- Co2FePt (space group Pmm2), +1.6% strain applied along the [010] axis: DFT (PBEsol) mean atomic volume 12 Å3/atom
- KScZr2O6 (space group Pmm2): SevenNet-0 (machine-learned potential) mean atomic volume 15 Å3/atom